Simulation summary

LAK on r2SCAN geometries run on InGaZnO4 in the amorphous phase, O atom (bonded to 2 In, 1 Ga and 1 Zn; 2.77 Å from the defect) at an O vacancy holding one H (charge +1; as H on metal; the missing O was bonded to 3 In; nearest metals In at 2.0 Å, In at 2.1 Å, In at 2.3 Å, Zn at 3.1 Å and In at 3.1 Å) (remark: such values missed their lab check; a learned potential made the glass) finished: ¹⁷O quadrupole coupling C_Q (eQV_zz/h) = -1.96 MHz